Simulation summary

Mg3HgO4 (space group P-6m2) / SevenNet-l3i5 (machine-learned potential) / bulk modulus: 116 GPa
Cd2Hg2ZnS5 (space group Imm2) / DFT-PBEsol / bulk modulus: 64 GPa
Lu2NiRh (space group P4/mmm, No. 123) / DFT-r2SCAN / bulk modulus: 116 GPa
CdCl6CsSc (space group P312, No. 149) / DFT-PBEsol / bulk modulus: 16 GPa